Simulation summary

SrPO3F (space group P21/c)
functional: DD-RSH-CAM
computed widest gap near the Fermi level: 10.34 eV
computed gap between filled and empty levels: 10.34 eV